Task: estimate the r2SCAN ΔSCF on r2SCAN+rVV10 geometries result for a surface Co atom (bonded to 9 Co, and to N and C of the adsorbate; 0.2 Å above the adsorbate-free surface's top heavy atom) beside the adsorbed product of the step NMe2* → MeN=CH2* + H* (earlier: NMe2 is adsorbed alone) on adsorbate-free Co(0001) (coverage 1.19 × 10¹⁴ cm⁻²) (remark: its lab check passed, but had no case like this; the product may have lower forms; about the mean of a spin-split line).
Answer: core-level Co 2p3/2 binding-energy shift (relative to the substrate's own line) 0.04 eV, initial-state part of the Co 2p3/2 shift (relative to the substrate's own line) -0.08 eV and final-state (screening) part of the Co 2p3/2 shift (relative to the substrate's own line) 0.12 eV